{"compound": "gaseous Rh(MeCp)(CO)⁺", "system": "doublet, cation of: carbonyl(methylcyclopentadienyl)rhodium", "method": "ωB97X-D3(BJ)", "shortest Rh–C bond length (central atom to ligand) [Å]": 1.964, "largest Rh–C separation between centre and ligand [Å]": 2.245, "C-Rh-MeCp angle [degrees]": 130}
{"compound": "gaseous RhMe(CO)4⁺", "system": "doublet, cation of: tetracarbonyl(methyl)rhodium", "method": "ωB97X-D3(BJ)", "shortest Rh–C bond length (central atom to ligand) [Å]": 2.003, "largest Rh–C separation between centre and ligand [Å]": 2.096, "smallest C–Rh–C valence angle [deg]": 85, "largest C–Rh–C bond angle [deg]": 173}
{"compound": "gaseous Rh(allyl)2⁻", "system": "singlet, anion of: bis(allyl)rhodium", "method": "ωB97X-D3(BJ)", "shortest Rh–C bond length (central atom to ligand) [Å]": 2.067, "largest Rh–C separation between centre and ligand [Å]": 2.156, "allyl-Rh-allyl angle [degrees]": 179}
{"compound": "gaseous Rh(allyl)(CO)", "system": "name: (allyl)(carbonyl)rhodium", "method": "ωB97X-D3(BJ)", "shortest Rh–C bond length (central atom to ligand) [Å]": 1.870, "largest Rh–C separation between centre and ligand [Å]": 2.194, "C-Rh-allyl angle [degrees]": 130}
{"compound": "gaseous RhCp(CO)(PH3)⁻", "system": "doublet, anion of: carbonyl(cyclopentadienyl)(phosphine)rhodium", "method": "ωB97X-D3(BJ)", "shortest Rh–C bond length (central atom to ligand) [Å]": 1.840, "largest Rh–C separation between centre and ligand [Å]": 2.726, "distance between Rh and P [Å]": 2.191, "angle subtended at Rh by C and the cyclopentadienyl ring centre [deg]": 138, "C-Rh-P bond angle [deg]": 93, "∠(Cp_cent–Rh–P) [deg]": 129}
{"compound": "gaseous RhCp(CO)(CNMe)⁻", "system": "doublet, anion of: carbonyl(cyclopentadienyl)(methyl isocyanide)rhodium", "method": "ωB97X-D3(BJ)", "shortest Rh–C bond length (central atom to ligand) [Å]": 1.803, "largest Rh–C separation between centre and ligand [Å]": 2.430, "angle subtended at Rh by two C atoms [deg]": 90, "∠(C–Rh–Cp)_min [deg]": 128, "largest C–Rh–Cp(centroid) angle [deg]": 142}
{"compound": "gaseous Rh(MeCp)(chd)", "system": "chd: 1,3-cyclohexadiene", "method": "PBE0-D3(BJ)", "smallest Rh-C interatomic distance, central atom to ligand [Å]": 2.088, "maximum Rh-C distance between the central atom and its ligands [Å]": 2.265, "q_IAO of the central Rh [e]": 0.69, "QTAIM charge on the central Rh [e]": 0.47}
{"compound": "gaseous Rh(MeCp)(C4H6)", "system": "C4H6: butadiene", "method": "PBE0-D3(BJ)", "smallest Rh-C interatomic distance, central atom to ligand [Å]": 2.092, "maximum Rh-C distance between the central atom and its ligands [Å]": 2.255, "q_IAO of the central Rh [e]": 0.71, "QTAIM charge on the central Rh [e]": 0.49}